When the (110) surface plane of CaF2-type CoSi2 (7.5 Å film) is calculated with PBEsol, the average distance from each atom to its closest neighbor is 2.295 Å, the slab thickness d between the centres of the outermost atoms is 5.713 Å and the shortest interatomic distance is 2.292 Å.

We ran PBE on the (111) surface plane of Co3Mo (Pm-3m) (6.1 Å film) and found that its calculated energy gap is 0.00 eV.

We ran TPSS on a W dopant on a Ti site (W_Ti) (next to 2 C and 4 N) in Ti5CN4 (I4/m) (1 in 15) and found that its average DOS within approximately ±0.4 eV of the Fermi level is 0.406 states/eV per atom.

When a 2D sheet of PbS is calculated with revTPSS, the electron band mass is 0.16 m0.